Calculated properties

Calculations on a neutral W vacancy (next to 4 S and 2 Te) in a sheet of NbW2S5Te (27-atom cell) with GGA-PBEsol (remark: doubtful) yield a work function of 5.1 eV.